The (10-14) facet of calcite-type CrBO₃ (O-terminated, with CrBO beneath) was studied in r2SCAN+U, where its filled surface-state level above E_v equals 0.22 eV, its E_CBM − E_SS (lowest unoccupied surface state) equals 0.37 eV and its isotropic part of the surface stress tensor (positive for tension) equals 1.4 N/m. A dilute Ag impurity in NbAs in I4₁md, #109 was studied in r2SCAN (remark: it replaces Nb; with a chemical potential of -1.35 eV for the replaced atom), where its ΔH_sol (elemental solute reference) equals 2.40 eV. The (10-10) facet of LaGaTeO₆ in P-31c, #163 (terminated by Ga (out of GaTe), with a half layer of O, a half layer of O, Te (out of GaTe) and La₂O₄ beneath) was studied in r2SCAN, where its specific surface energy equals 1.10 J/m². The Hᵢ defect in HgCdTe₂ in Pmn2₁, #31 was studied in r2SCAN+rVV10 with HSE06 band edges, where its E(+/0) - E_VBM equals 0.71 eV and its donor ionization energy (+/0) equals 0.00 eV. The (110) facet of vacancy-ordered double perovskite Rb₂ZrCl₆ (terminated by a half layer of Cl, with Rb₂ZrCl₂ beneath) was studied in r2SCAN+rVV10, where its specific surface energy equals 0.19 J/m². The Br_S defect in Tl₄SiS₄ in Cc, #9 (Wyckoff site 4a, x = 0.35, y = 0.35, z = 0.63) was studied in HSE06, where its E(+/-) - E_VBM equals 1.89 eV and its E_CBM - E(+/-) equals 0.55 eV. Within DD-RSH-CAM, the V_Te defect in RbBi₅Te₈ in C2/m, #12 (on the 4i (0.07, 0, 0.67) site) (remark: further charges may be stable) is found to have an E(2+/0) - E_VBM of 0.70 eV and an E_CBM - E(2+/0) of 0.42 eV. Within r2SCAN with HSE06 band edges, interstitial Mg in Mg2CdO3 in P-3m1 (remark: further charges may be stable) is found to have an E(2+/+) - E_VBM of 2.80 eV, an E_CBM - E(2+/+) of 0.85 eV, an E(+/0) - E_VBM of 3.22 eV and a donor ionization energy (+/0) of 0.43 eV. Within r2SCAN, the (100) facet of Cu₃PSe₂S₂ in Pmn2₁, #31 (terminated by a half layer of Cu, with S beneath) is found to have a surface relaxation Δz of the outer Cu atoms (relative to the slab center, outward positive) of -1.98 Å. The Mg_Cu defect in Cu₂CdGeSe₂S₂ in Fmm2, #42 (in the growth regime where the defect forms most readily) was studied in r2SCAN with HSE06 band edges, where its defect formation energy at the valence band maximum (q = +1) equals -0.05 eV and its defect formation energy at the valence band maximum (q = 0) equals 1.16 eV. The (001) facet of MgV₄O₁₀ in P-1, #2 (O-terminated, with V beneath, from the bulk band edges) was studied in r2SCAN+U, where its E_vac − E_CBM equals 6.81 eV. Within r2SCAN+U, the (10-11) facet of CaMgMnF₆ in P-31c, #163 (terminated by F (out of MgF), with F, Mn and MgF beneath and, on the other side, F-terminated, with Mg (out of MgF) and F beneath) is found to have a γ_avg of 0.64 J/m², a filled surface-state level above E_v of 0.70 eV, an E_CBM − E_SS (lowest unoccupied surface state) of 0.17 eV and a mean direction-averaged surface stress (tensile positive) of 0.1 N/m. Within r2SCAN+rVV10 with HSE06 band edges, the Se_Te defect in InSiTe₃ in P-31m, #162 (in the growth regime where the defect forms most readily) is found to have a defect formation energy at mid-gap of 0.08 eV. Within r2SCAN, the (131) facet of Sc₅Se₆ in C2/m, #12 (Sc₅Se₆-terminated, with Sc₅Se₆ beneath) is found to have a vacuum work function of 3.32 eV. Mg on In's site next to Zn on In's site in bixbyite In2O3 in Ia-3 was studied in HSE06 (remark: the host may rearrange around Mg_In–Zn_In(+1); the host may rearrange around Mg_In(+1); the host may rearrange around Zn_In(+1)), where its binding energy E_b (positive if bound) for Fermi level at the host's own trapped hole's level equals 1.26 eV. Within r2SCAN+rVV10 with HSE06 band edges, S vacancy in Si2Se3S in Cm is found to have a number of unpaired electrons (q = 0) of 0.00 and a number of unpaired electrons (q = -1) of 1.